Calculated properties

PBEsol predicts that mercury(II) metavanadate (space group C2/m) has a density of 5.23 g/cm3.

vdW-DF3-opt2 predicts that dimercury(I) monofluorophosphate (space group P1) has a density of 6.60 g/cm3.